[HSE06 on r2SCAN geometries] amorphous gallium zinc oxide with an atomic Ga:Zn ratio of 1:1, Zn atom (bonded to 5 O; 3.05 Å from the defect) at an O vacancy (charge 0; the missing O was bonded to 2 Ga and 2 Zn; nearest metals Zn at 1.7 Å, Ga at 1.8 Å, Ga at 1.8 Å, Zn at 2.6 Å and Zn at 3.1 Å) (remark: such values missed their lab check; a learned potential made the glass): ⁶⁷Zn NMR quadrupolar coupling parameter C_Q = 16.2 MHz
[ωB97M-V//ωB97X-D3(BJ)] the gas-phase dissociation C2F3Br⁺ → C2F3 + Br⁺, parent molecule: bromotrifluoroethylene (remark: not checked against measurements): dissociation energy D_0 = 5.79 eV
[r2SCAN] alumina [R-3c, #167], corundum structure: Bader charge of Al (on the site beside 6 O) = 2.52 e, Bader charge of O (on the site beside 4 Al) = -1.68 e
[PBE0-D3(BJ) on r2SCAN+rVV10 geometries] bridged organosilica glass (SiCOH) with 25% CH2 and 75% O bridges (simulated as Si32C16O48H32), reaction Si-C + HCl → Si-Cl + H-C of one molecule with one Si-C bond, a single typical 1.85 Å bond between the attacked Si (bound to 2 O, 2 C) and the leaving C (bound to 2 H, 2 Si, angles to the bond 110°, 110°, 111°) (remark: barely checked against measurements; the glass is a bond-switching model; probably about 0.2 eV too low, to judge by coupled cluster on molecules): barrier height ΔE‡ relative to the infinitely separated molecule and glass = 1.57 eV, Ea (from the molecule's lowest state next to the bond) = 2.08 eV
[r2SCAN+rVV10//rev-vdW-DF2] cyclo[CH(SiI)CHCHCHCH]* → cyclo[CH(Si)CHCHCHCH]* + I* on the Si-terminated (111) surface of CoSi2 (remark: not checked against measurements): reaction energy at infinite separation of the adsorbed species = -0.56 eV
[RPBE//r2SCAN+rVV10] InF3(01-12), reaction In(OCH3)3* → In vacancy + In(OCH3)3(g) at a top In atom (originally bonded to 6 F), 1.17 nm² cell (remark: not checked against measurements): desorption energy of the volatile etch product = 2.94 eV
[ωB97X-D3(BJ)] gaseous NbO, name: niobium monoxide: zero-point vibrational energy = 0.066 eV, harmonic wave number ν̃_harm = 1060 cm⁻¹
[LAK on r2SCAN geometries] a-InGaZnO4 (cooling rate 270 K/ps), O atom (bonded to 2 In and 1 Ga; 2.42 Å from the defect) at interstitial H (charge -1; as H on metal; nearest metals In at 1.9 Å, In at 1.9 Å, Zn at 2.9 Å, Ga at 3.1 Å and Zn at 3.7 Å) (remark: such values missed their lab check; a learned potential made the glass; usually not the lowest form at this charge): nuclear quadrupole coupling constant C_Q of ¹⁷O = 4.29 MHz